First-principles data

SiSSe (space group Cc) by HSE → maximum zone-centre vibrational frequency of the computational cell 531.5 cm⁻¹
ordered Mg₀.₇₅Zn₀.₂₅Se (space group I-42m) by GGA-PBEsol → computed band-gap energy 2.2 eV
WTiSiN (space group Pmm2) by r²SCAN → mass density 8.945 g/cc, mean NN distance 2.264 Å, lattice parameter along the a axis 2.795 Å, lattice parameter b 2.814 Å, unit-cell parameter c 6.463 Å, Ti-site bond length averaged over the 2 nearest neighbours 2.136 Å
ordered Cd₀.₇₅Hg₀.₂₅Se₀.₂₅Te₀.₇₅ (space group Amm2), at the lattice parameters of Pb₃HgSeTe₃ by HSE → computed band-gap energy 0.4 eV